First-principles data

compound	system	theory	length of the newly formed Si-Si bond in the product [Å]	new Cl-Si bond length in the product [Å]
hydrogen-passivated silicon (110) surface outside the reaction site	reaction SiHCl3(g) → SiHCl2* + Cl* (dissociative adsorption) at two top atoms that face each other across a trough (bare Si and bare Si), 1.25 nm² supercell	r2SCAN+rVV10	2.37	2.09